{"compound": "Cu-Rh-Pt compound Cu₂RhPt", "space_group": "I4/mmm, no. 139", "method": "DFT-LDA", "remark": "doubtful: it includes the strain energy of another functional's geometry", "enthalpy of formation [eV per atom]": 0.0}
{"compound": "AlIn₂P₂As", "space_group": "P3m1, no. 156", "method": "DFT (PBE)", "enthalpy of formation [eV per atom]": -0.3}
{"compound": "Mg₃CdO₄ (magnesium cadmium oxide)", "space_group": "Pm3̄m, no. 221", "method": "r2SCAN meta-GGA", "remark": "doubtful: it includes the strain energy of another functional's geometry", "enthalpy of formation [eV per atom]": -2.4}
{"compound": "TiNbC₂ (titanium niobium carbide)", "space_group": "R3̄m, no. 166", "method": "DFT (PBEsol)", "enthalpy of formation [eV per atom]": -0.8}
{"compound": "Ag-Cu-Sn compound AgCuSn", "space_group": "R3m, no. 160", "method": "r2SCAN meta-GGA", "enthalpy of formation [eV per atom]": 0.2}
{"compound": "Mg-Ni-Sn compound MgNi₂Sn", "space_group": "Fm3̄m, no. 225", "method": "SCAN", "enthalpy of formation [eV per atom]": -0.3}
{"compound": "HfTiGe", "space_group": "R3m", "method": "DFT (PBE)", "remark": "doubtful: it includes the strain energy of another functional's geometry", "enthalpy of formation [eV per atom]": -0.2}
{"compound": "Mo-Ru-Al compound MoRu₂Al", "space_group": "Fm3̄m, no. 225", "method": "DFT (PBE)", "enthalpy of formation [eV per atom]": -0.3}
{"compound": "NaAuTe", "space_group": "P63/mmc", "method": "r2SCAN meta-GGA", "enthalpy of formation [eV per atom]": -0.6}
{"compound": "Hg₄Te₃S", "space_group": "P4̄3m, no. 215", "method": "DFT-LDA", "enthalpy of formation [eV per atom]": -0.2}
{"compound": "HfRuN", "space_group": "P3m1", "method": "r2SCAN meta-GGA", "enthalpy of formation [eV per atom]": -0.6}
{"compound": "Pt2CuAl", "space_group": "I-4m2", "method": "r2SCAN meta-GGA", "enthalpy of formation [eV per atom]": -0.6}
{"compound": "LaRuSi (lanthanum ruthenium silicide)", "space_group": "P6₃/mmc, no. 194", "method": "DFT (PBEsol)", "enthalpy of formation [eV per atom]": -0.6}
{"compound": "TaWCSi", "space_group": "Pmm2, no. 25", "method": "revTPSS", "remark": "doubtful: it includes the strain energy of another functional's geometry", "enthalpy of formation [eV per atom]": -0.1}
{"compound": "fluorite-type SnO₂", "method": "DFT (PBE)", "enthalpy of formation [eV per atom]": -1.4, "experiment": "SnO2 (rutile, P42/mnm): formation enthalpy = -138.8 kcal/mol"}
{"compound": "Nb-W-Al compound NbWAl₆", "space_group": "Cmmm, no. 65", "method": "PET-OMat-S (machine-learned potential)", "enthalpy of formation [eV per atom]": -0.3}
{"compound": "Ti-Ru-Al compound Ti₂RuAl", "space_group": "P3m1, no. 156", "method": "r2SCAN meta-GGA", "enthalpy of formation [eV per atom]": -0.3}
{"compound": "La-Cu compound LaCu₂", "space_group": "P6/mmm, no. 191", "method": "MACE-MPA-0 (machine-learned potential)", "enthalpy of formation [eV per atom]": -0.2}
{"compound": "LiCu₂Ge (lithium copper germanide)", "space_group": "Fm3̄m, no. 225", "method": "r2SCAN meta-GGA", "enthalpy of formation [eV per atom]": -0.2}
{"compound": "B2NAs", "space_group": "P-4m2", "method": "DFT (PBE)", "enthalpy of formation [eV per atom]": 0.1}
{"compound": "In₄Sb₃As", "space_group": "P4̄3m, no. 215", "method": "PET-OMAD-S (machine-learned potential)", "enthalpy of formation [eV per atom]": -0.1}
{"compound": "B₂NP", "space_group": "Pmc2₁, no. 26", "method": "PET-OMat-S (machine-learned potential)", "enthalpy of formation [eV per atom]": -0.4}
{"compound": "NbMo₂B₆ (niobium molybdenum boride)", "space_group": "R3̄m, no. 166", "method": "r2SCAN meta-GGA", "enthalpy of formation [eV per atom]": -0.4}
{"compound": "Nb₂CAs MAX phase", "method": "DFT (PBE)", "enthalpy of formation [eV per atom]": -0.7}